First-principles data

formula; space group; case; theory; remark; electron work function [eV]; observed
AlB2-type ZrB2; -; (11-20) surface, 4.7 Å film; DFT-PBE; -; 3.97; ZrB2 (P6/mmm): work function 3.74 eV (298 K)
tetragonal Zr2N; P42/mnm, no. 136; (100) surface, 8.1 Å film; DFT-PBEsol; -; 3.34; -
monoclinic Ti2CN; C2/m, no. 12; (010) surface, 4.5 Å film; DFT-PBEsol; -; 3.80; -
orthorhombic SrPtIn2; Cmcm, no. 63; (001) surface, 3.9 Å film; DFT-PBEsol; -; 3.72; -
rock-salt ScN; -; (110) surface, 11.1 Å film; DFT (LDA); -; 3.49; -
monoclinic WMo2C3; Cm, no. 8; (010) surface, 4.3 Å film; DFT (r2SCAN); -; 4.37; -
orthorhombic WMo; Pmm2, no. 25; (010) surface, 20.0 Å film; DFT-PBEsol; -; 4.77; -
fcc Cu; -; (111) surface, 12.4 Å film; DFT-PBE; -; 4.87; work function 4.89 eV (fcc, single crystal, (111) face)
FeSnAs; Pmn21; (100) surface, 6.0 Å film; DFT-PBEsol; doubtful; 4.30; -
orthorhombic HfTa2Si6; C222, no. 21; (001) surface, 19.9 Å film; DFT-PBEsol; -; 4.25; -
MnFeGaAs; P21; (001) surface, 14.0 Å film; DFT-PBEsol; -; 4.51; -
monoclinic W2SeTe3; Pm, no. 6; two-dimensional crystal, 2 layers; PBE+D3(BJ); doubtful; 4.67; -
rhombohedral BeSnAs2; R3m, no. 160; (11-20) surface, 5.9 Å film; DFT-PBE; -; 5.07; -
Ag2In3; P-3m1; (0001) surface, 11.7 Å film; DFT (LDA); -; 4.32; -
WC-type VN; P-6m2, no. 187; (11-20) surface, 6.8 Å film; DFT-PBEsol; -; 4.14; VN (Fm-3m): work function 2.75 eV (thermionic emission)
orthorhombic FeNi2; Pmmm, no. 47; (110) surface, 4.0 Å film; DFT-PBEsol; -; 5.03; -
orthorhombic NbMo; Cmmm, no. 65; (100) surface, 8.1 Å film; DFT-PBE; -; 3.73; -
Mn2AlSb; -; slab model of the (100) surface, about 10 Å thick (on the ordered crystal's own axes), with Pb for the outermost Sb; DFT (r2SCAN); -; 4.20; -
monoclinic ZrSe3; P21/m, no. 11; two-dimensional crystal, 2 layers; PBE+D3(BJ); -; 5.14; -
InSbTe3; -; neutral V_Te (next to 3 In and 3 Sb) in a sheet, 20-atom cell; DFT-PBE; doubtful; 4.33; -
CrB-type CaSi; Cmcm, no. 63; (100) surface, 9.0 Å film; DFT (r2SCAN); -; 3.58; -
FeB-type YPt; -; (010) surface, 4.5 Å film; DFT-PBE; -; 3.45; -
tetragonal CoPtNi; P4/nmm, no. 129; (100) surface, 3.9 Å film; DFT-PBE; -; 4.46; -
orthorhombic WCu; Cmme, no. 67; (110) surface, 10.2 Å film; DFT (LDA); -; 4.70; -